First-principles data

We ran PBEsol on K$_{4}$CuAlF$_{8}$ (space group C2/m, monoclinic) (-3% biaxial strain in the (001) plane) (remark: doubtful) and found that its strain-induced change in total energy is 9.396 meV/atom.